Calculations on In9Ag2Rb (I41/amd) with DFT-r2SCAN yield a density of 7.03 g/cm³, an energy above competing phases of 59 meV/atom, a cohesive energy of 2.42 eV/atom and a states at Fermi level of 0.44 per eV per atom.
With DFT-r2SCAN, we obtain for LaTeI (Pnma) a density of 5.51 g/cm³, an energy above competing phases of 18 meV/atom and a cohesive energy of 4.31 eV/atom.
With DFT-r2SCAN, we obtain for Al2MgO4 (R3m) a density of 3.60 g/cm³, an energy above competing phases of 48 meV/atom and a cohesive energy of 6.10 eV/atom. When Al2MgO4 (Fd-3m) is measured, the density is 3.58 g/cm³ (293 K) and the cohesive energy is 6.101 eV per atom.
With r²SCAN+rVV10, we obtain for Pd2Ta3 (I4/mmm) a density of 15.18 g/cm³, an energy above competing phases of 2 meV/atom, a cohesive energy of 7.09 eV/atom and a states at Fermi level of 0.66 per eV per atom.
Calculations on AlW2B2 (P4/mbm) with DFT-r2SCAN yield a density of 12.76 g/cm³, an energy above competing phases of 4 meV/atom, a cohesive energy of 6.72 eV/atom and a states at Fermi level of 0.35 per eV per atom.
Calculations on In3AuO6 (C2/m) with r²SCAN+rVV10 yield a density of 7.50 g/cm³, an energy above competing phases of 309 meV/atom and a cohesive energy of 4.06 eV/atom.
Calculations on PtLi (P-6m2) with DFT-r2SCAN yield a density of 12.34 g/cm³, an energy above competing phases of -72 meV/atom, a cohesive energy of 4.27 eV/atom and a states at Fermi level of 0.28 per eV per atom.
Calculations on Bi3Au8Ca (R3m) with r²SCAN+rVV10 yield a density of 14.71 g/cm³, an energy above competing phases of 15 meV/atom, a cohesive energy of 3.56 eV/atom and a states at Fermi level of 0.25 per eV per atom.
With DFT-r2SCAN, we obtain for LaKSe2 (R-3m) a density of 4.30 g/cm³, an energy above competing phases of -123 meV/atom and a cohesive energy of 4.57 eV/atom.
With DFT-r2SCAN, we obtain for half-Heusler BiPtY a density of 10.87 g/cm³, an energy above competing phases of -173 meV/atom, a cohesive energy of 5.20 eV/atom and a states at Fermi level of 0.01 per eV per atom.
Calculations on BaZnMoF7 (P21/c) with DFT-r2SCAN yield a density of 5.18 g/cm³, an energy above competing phases of 0 meV/atom and a cohesive energy of 4.63 eV/atom.
With DFT-r2SCAN, we obtain for InY3N (Pm-3m) a density of 5.91 g/cm³, an energy above competing phases of -97 meV/atom, a cohesive energy of 5.09 eV/atom and a states at Fermi level of 0.40 per eV per atom.
With r²SCAN+rVV10, we obtain for mu-Nb6Co7 (R-3m) a density of 9.02 g/cm³, an energy above competing phases of 31 meV/atom, a cohesive energy of 5.90 eV/atom and a states at Fermi level of 0.88 per eV per atom.
With DFT-r2SCAN, we obtain for UYB8 (Cmmm) a density of 6.78 g/cm³, an energy above competing phases of 11 meV/atom, a cohesive energy of 6.51 eV/atom and a states at Fermi level of 0.19 per eV per atom.
With r²SCAN+rVV10, we obtain for Sc4GeTe3 (Pm-3m) a density of 5.49 g/cm³, an energy above competing phases of 87 meV/atom, a cohesive energy of 4.77 eV/atom and a states at Fermi level of 0.42 per eV per atom.
Calculations on SnW3 (Pm-3n) with DFT-r2SCAN yield a density of 16.68 g/cm³, an energy above competing phases of 389 meV/atom, a cohesive energy of 6.40 eV/atom and a states at Fermi level of 0.49 per eV per atom.